Simulation summary

1. wurtzite AlN with In on 8.33% of the cation sites, stress-free, one quasi-random Al44In4N48 cell: HSE06 (remark: this method missed its lab check) theoretical electronic band gap (counting any defect levels) 4.80 eV